{"formula": "vacant O site near the amorphous HfO2/monolayer WS2 interface", "case": "6.1 Å into the amorphous HfO2 from interface 1, at a site bonded to 3 Hf", "xc": "HSE06+D3(BJ)", "remark": "one site in one model; one charge is only metastable; includes a wider rearrangement of the stack; not converged with the cell's size; a lower structure may be missing; this method missed its lab check; includes rebonding", "vertical level above valence band of monolayer WS2 (charge +1 to +2) [eV]": 1.19, "relaxation energy after the vertical transition from charge +1 to +2 [eV]": 1.62, "1D configuration coordinate offset ΔQ, charge states +2/+1 [amu^½ Å]": 24.0}